Computed values

According to DFT (r2SCAN), PbZr2O2(103) in I4/mmm, #139 has a γ_surf of 0.95 J/m2.

At the DFT (r2SCAN) level, InGeSe in R-3m shows a formation enthalpy of -0.45 eV per atom.

According to DFT (r2SCAN), Ag5Au4Zn2(210) in P-1, #2 has a WF of 4.68 eV.

According to DFT (r2SCAN), Zr2Ni2Pd in Immm has a rigidity modulus of 28 GPa and a Young's modulus E of 80 GPa.

At the DFT (PBEsol) level, MgZnS2 in Pna2_1, #33 (temperature: 300) shows a largest eigenvalue of the κ_l tensor at 300 K (Peierls–Boltzmann equation, DFT-PBEsol) of 12.09 W/(m·K), an orientation-averaged κ_ph at 300 K with all elements monoisotopic, from PBEsol Boltzmann transport of 11.76 W/(m·K), a PBEsol-BTE ratio of four-phonon to total scattering for heat-transporting modes at T = 300 K of 10.6 %, a thermal-conductivity-weighted median phonon mean free path Λ_50 at 300 K (Boltzmann transport, PBEsol) of 165.3 nm, a lattice thermal conductivity along the a axis at 300 K from the Boltzmann transport equation with the PBEsol functional of 10.99 W/(m·K) and a b-axis lattice thermal conductivity κ_lat at 300 K (PBEsol, phonon BTE) of 11.24 W/(m·K).

At the r2SCAN+rVV10, harmonic level, KNaPtTe2 in Cmc2_1, #36 shows an RMS displacement of Te along one axis at 298 K (r2SCAN+rVV10) of 0.1206 Å.

At the DFT (r2SCAN) level, NbVB4 in P6/mmm shows a 300 K resistivity of 8-nm-wide square nanowires from r2SCAN, corrected for spin-orbit interaction where applicable of 18.3 μΩ cm, a Drude relaxation time at 300 K (r2SCAN, with any spin-orbit correction) of 10.7 fs, an electrical resistivity due to phonon scattering at 77 K in the Ziman approximation, using r2SCAN with any correction for spin-orbit interaction of 0.64 μΩ cm, an ω_p (r2SCAN + SOC correction, if any) of 6.60 eV, a phonon-limited temperature coefficient of resistivity α (300 K) of 0.466 % per K and a ratio of worst-direction to best-direction resistivity in r2SCAN, after any SOC correction of 1.13.

At the DFT (r2SCAN) level, hafnium tungstate (HfW2O8) in C2/c, #15 shows an atomic volume of 12.8 Å³/atom.

At the DFT (r2SCAN) level, the (011) surface of SrLaMgTaO6 in P21 shows a γ_surf of 1.45 J/m2.

At the strained cells' stresses (r2SCAN+rVV10) level, rock-salt cadmium sulfide (temperature: 600, bands: hse06, carriers: holes, doping: 21) shows a longitudinal modulus used as AMSET input of 140 GPa.

At the DFT (r2SCAN) level, Ru7Ge in Cmmm, #65 shows an atomic volume of 13.7 Å³/atom.

According to DFT (r2SCAN), the (100) surface of Ag3Cd2 in Fdd2 has a γ_surf of 0.84 J/m2.

At the r2SCAN with the gap of HSE06, with independent particles level, Ca3SnTe4 in R-3m, #166 shows a k (film, λ = 248 nm) of 2.54 and a film n at 248 nm of 1.66.

At the r2SCAN+DMFT at 600 K with a fixed double counting level, HfMn3 in I4mm, #107 (double counting: fixed, bands: r2scan, kelvin: 600) shows a resistivity change with the assumed scattering rate scaled by 0.1 of 7 %, a paramagnetic PF (DMFT, 600 K) of 0.6 μW/(cm K²) and a paramagnetic-state electron thermal conductivity at 600 K from dynamical mean-field theory of 13.2 W/(m·K).

At the DFT (r2SCAN) level, BaCuSn2(100) in Cmcm, #63 shows a γ_surf of 0.69 J/m2.

In the lab, As2S3 (P21/c) shows a formation enthalpy of -91.6 kJ/mol (orpiment, 298.15 K). At the r2SCAN+rVV10 level, orpiment (As2S3) in P21/c shows a formation enthalpy of -0.17 eV per atom.

At the r2SCAN+rVV10 level, TaMoTe4 in Pmn2_1, #31 shows a net spin moment of 0.00 Bohr magnetons per atom.

According to Boltzmann equation in PET-OMat, on a structure that the potential relaxed and DFT didn't, RbErZnSe3 in Cmcm, #63 (temperature: 300) has a relative weight of the Wigner coherence term in κ_lat at 300 K (BTE with an ML interatomic potential) of 9.11 %, a relative contribution of four-phonon processes to the scattering of heat-carrying modes at 300 K, from the Boltzmann transport equation with a machine-learned potential of 16.9 %, a Λ_50 at 300 K (phonon BTE, MLIP) of 10.6 nm, a κ_lat (a axis, 300 K, MLIP-BTE) of 1.66 W/(m·K), a κ_lat along the b axis at 300 K from the phonon Boltzmann equation with a machine-learned potential of 0.33 W/(m·K) and a lattice contribution to the c-axis thermal conductivity at 300 K from Boltzmann transport theory with a machine learning potential (MLP) of 0.97 W/(m·K).

At the DFT (r2SCAN) level, Ti2ZnN in P6_3/mmc, #194 shows a net transport spin polarization along the majority-spin direction of 0.00 %, a minimum directional plasma frequency of 2.64 eV, a largest principal plasma frequency of 4.01 eV, a resistivity–mean free path product of 14.9 10⁻¹⁶ Ω m², a ρλ along the best axis of 12.2 10⁻¹⁶ Ω m² and a ρλ along the worst axis of 26.9 10⁻¹⁶ Ω m².

At the ensemble Monte Carlo (on r2SCAN's valleys corrected by HSE06) level, Sr3Ga2P4 in Pnnm (bands: hse06, direction: fastest, kelvin: 600, field: 100, length: 50) (remark: still rising where the simulation ends) shows a maximum electron drift velocity (T = 600 K) of 1.067 10⁷ cm/s.

At the Meep, on r2SCAN with the gap of HSE06 level, YTiSbO6 in Pna2_1, #33 shows an efficiency of one zone of a flat lens at a wavelength of 532 nm of 32.2 %.

According to Meep, on r2SCAN+U with the gap of HSE06, LiGaGe2O6 in C2/c, #15 has a wire-grid extinction ratio (ER) at λ = 193 nm of 6.4 dB and a TM transmittance of the wire-grid polarizer at 193 nm of 67 %.

At the DFT (r2SCAN) level, Nd2ZnIrO6 in P2_1/c, #14 shows a bulk modulus B of 182 GPa.

According to DFT (r2SCAN), Hf4C3N in R-3m, #166 has an intermediate principal plasma energy normalized to the largest of 1, a solar absorption efficiency of a flat surface of 55 %, a light transmittance τ_v of a layer of thickness 10 nm under daylight illumination of 48 %, a Q_LSP (−ε′/ε″) at 800 nm of 0.00, a power reflection coefficient at 800 nm of 37 % and a reflectance difference between polarizations at 800 nm of 4 points.